DFT results

- Ba₂AlNbO₆ in Fm3̄m: DFT (r2SCAN) (remark: without LO-TO splitting) maximum zone-center phonon frequency (no LO-TO splitting) 761 1/cm
- IrPdCuAl in F4̄3m, [110] axis strained by +1%, remaining dimensions unchanged: DFT-PBEsol (remark: without LO-TO splitting) maximum zone-center phonon frequency (no LO-TO splitting) 300 1/cm
- Ti₂CuNi₃Al₂ in P4̄m2: EAM (force field) (remark: without LO-TO splitting) maximum zone-center phonon frequency (no LO-TO splitting) 309 1/cm
- Sn₃S₂BrCl in Cm, lattice fixed to that of Pb₃S₂BrCl: DFT (r2SCAN) (remark: without LO-TO splitting) maximum zone-center phonon frequency (no LO-TO splitting) 263 1/cm
- HfPdAgSn in F-43m: PET-OMat-S (machine-learned potential) (remark: without LO-TO splitting) maximum zone-center phonon frequency (no LO-TO splitting) 129 1/cm
- Sn3Ge3Se2Te4 in Cm, at 4.5 GPa: r2SCAN+rVV10 (remark: without LO-TO splitting) maximum zone-center phonon frequency (no LO-TO splitting) 180 1/cm
- hcp Co in P6₃/mmc, shear strain of +3% between the [11̄00] and [0001] directions: DFT-PBEsol (remark: without LO-TO splitting) maximum zone-center phonon frequency (no LO-TO splitting) 270 1/cm
- CS₁₄ in R3̄m, under 4.5 GPa pressure: r2SCAN+D3(BJ) (remark: without LO-TO splitting) maximum zone-center phonon frequency (no LO-TO splitting) 1553 1/cm